Computed values

Q: What does DFT-HSE06 give for single hydrogen atom at an oxygen vacancy site in amorphous In-Ga-Zn oxide, cation ratio In:Ga:Zn = 1:2:1 (mean over 4 sites with 1 In + 1 Ga + 1 Zn around the site) (remark: a learned potential made the glass; not checked against measurements; leaves out levels buried in the valence band; some of its traps are shallow in r2SCAN, and may ionise in a larger cell)?
A: The E_KS − E_CBM for the filled defect level, q = -1 is -0.96 eV.

Q: What does DFT-HSE06 give for V_O in a-In-Ga-Zn-O (In:Ga:Zn = 2:1:3) (mean across sites) (remark: a learned potential made the glass; probably too shallow; leaves out levels buried in the valence band, so may be too shallow; some of its traps are shallow in r2SCAN, and may ionise in a larger cell)?
A: The E_KS − E_CBM for the filled defect level, q = 0 is -1.04 eV.

Q: What does HISS give for interstitial hydrogen in amorphous indium gallium oxide (In:Ga = 1:5) (mean across sites) (remark: a learned potential made the glass; not checked against measurements; leaves out levels buried in the valence band, so may be too shallow; some of its traps are shallow in r2SCAN, and may ionise in a larger cell)?
A: The filled Kohn-Sham defect level relative to the conduction band minimum (charge -1, as a hydroxyl beside two trapped electrons) is -2.23 eV.

Task: estimate the DFT-HSE06 result for single hydrogen atom at an oxygen vacancy site in amorphous In-Ga-Zn oxide, cation ratio In:Ga:Zn = 5:1:6 (4-site average, local environment 2 In + 2 Zn) (remark: a learned potential made the glass; not checked against measurements; leaves out levels buried in the valence band; some of its traps are shallow in r2SCAN, and may ionise in a larger cell).
Answer: E_KS − E_CBM for the filled defect level, q = -1 -0.60 eV